DFT results

| crystal | space group | method | result |
|---|---|---|---|
| K₂AgMnCl₆ | C2/m | HSE06 | max abs(m) in Mn atomic spheres 4.16 Bohr magnetons; max abs(m) in Ag atomic spheres 0.19 Bohr magnetons |
| C28H22Br4O4 | P-1 | r2SCAN+rVV10 | 4p orbital population per Br atom (occupied states) 5.0; DOS-weighted average of E − E_VBM over occupied Br 4p states -2.95 eV |
| AcInSe₃ | C2/m | r2SCAN+rVV10 | 4p orbital population per Se atom (occupied states) 4.6; DOS-weighted average of E − E_VBM over occupied Se 4p states -1.95 eV |
| Ti2Co2Zn | P4/mbm | r²SCAN | magnetic moment 0.0 μ_B/atom |